Computed values

Compound & Symmetry & System & Theory & Result \\
\hline
orthorhombic InS$_{3}$Sc & Cmc2$_{1}$ & - & rVV10 & lowest ω$_{opt}$(Γ) (< 0 if imaginary) 45.10 1/cm \\
tetragonal NiPd$_{2}$Ta & P4/mmm & - & HSE & lowest ω$_{opt}$(Γ) (< 0 if imaginary) 100.8 1/cm \\
trigonal CF$_{2}$N$_{2}$Sr$_{2}$ & P$\bar{3}$m1 & uniaxial [1$\bar{1}$00] strain of -0.5% & SevenNet-l3i5 (machine-learned potential) & lowest ω$_{opt}$(Γ) (< 0 if imaginary) 72.47 1/cm \\
tetragonal Li$_{3}$O$_{4}$U & I4/mmm & uniaxial [100] strain of +1% & PET-OMat-S (machine-learned potential) & lowest ω$_{opt}$(Γ) (< 0 if imaginary) 135.5 1/cm \\
TaW2Ti & Imm2 & on the lattice of TaW2Mo & MACE-MPA-0 (machine-learned potential) & lowest ω$_{opt}$(Γ) (< 0 if imaginary) 127.8 1/cm \\
triclinic ordered Cu$_{2}$ZnSiSe$_{2.5}$S$_{1.5}$ & P1 & +6.75% [001]/[100] shear strain & r²SCAN & lowest ω$_{opt}$(Γ) (< 0 if imaginary) 54.47 1/cm \\
orthorhombic B$_{4}$Ca$_{2}$Fe$_{4}$NO & Cmmm & - & PET-OMat-S (machine-learned potential) & lowest ω$_{opt}$(Γ) (< 0 if imaginary) 122.0 1/cm \\
tetragonal B$_{7}$PSb$_{6}$ & I$\bar{4}$m2 & - & SevenNet-0 (machine-learned potential) & lowest ω$_{opt}$(Γ) (< 0 if imaginary) 55.01 1/cm \\
W2NbIr & P42/mmc & - & SevenNet-l3i5 (machine-learned potential) & lowest ω$_{opt}$(Γ) (< 0 if imaginary) 67.12 1/cm \\
orthorhombic AsBiCa$_{2}$Mg & Cmc2$_{1}$ & - & PET-OMat-S (machine-learned potential) & lowest ω$_{opt}$(Γ) (< 0 if imaginary) 55.86 1/cm; direction-averaged lattice contribution to the thermal conductivity at 300 K 1.098 W/mK; direction-averaged lattice contribution to the thermal conductivity at 300 K with every element isotopically pure 1.109 W/mK \\
tetragonal platinum monosulfide (PtS) & P4$_{2}$/mmc & - & rev-vdW-DF2 & lowest ω$_{opt}$(Γ) (< 0 if imaginary) 103.8 1/cm \\
monoclinic ordered Ba$_{1.5}$Sr$_{0.5}$PbS$_{4}$ & C2 & - & HSE & lowest ω$_{opt}$(Γ) (< 0 if imaginary) 46.57 1/cm \\